Task: estimate the MACE-MPA-0 (machine-learned potential) result for a Nb dopant on a Mo site (Nb$_{\mathrm{Mo}}$) (site 2 of 3) in Ga$_2$Mo$_3$TiC$_2$ (space group P3m1) (1 in 12).
Answer: substitution energy -0.92 eV